- ZnO, Pt on the Zn site (Pt_Zn), charge +1, spin 1/2, about Cs symmetry, nucleus: Pt with 5 O at 2.03 to 2.21 Å, part of the defect and with the most spin: PBEsol on HSE06 geometries (remark: transition-metal guests' couplings missed their lab check; the orbital term is left out, and may be large) b(¹⁹⁵Pt) (A∥ = a_iso + 2b) 193 MHz